First-principles data

GeBi2Te4 (R-3m, #166), uniaxial strain ∥ [1-100]: -1.2% by HSE06 hybrid DFT => theoretical VBM–CBM gap 1.02 eV; vs measured: unstrained GeBi2Te4 (R-3m): band gap = 0.18 eV
AuCu4In3 (Pmm2, #25) by DFT (PBEsol) => theoretical VBM–CBM gap 0.00 eV
chalcopyrite copper gallium ditelluride (I-42d, #122), uniaxial strain ∥ [100]: +3% by SCAN => theoretical VBM–CBM gap 0.41 eV; vs measured: unstrained CuGaTe2 (chalcopyrite, I-42d): band gap = 1.23 eV
Ti6SnSb2 (P-62m, #189) by r2SCAN meta-GGA => theoretical VBM–CBM gap 0.00 eV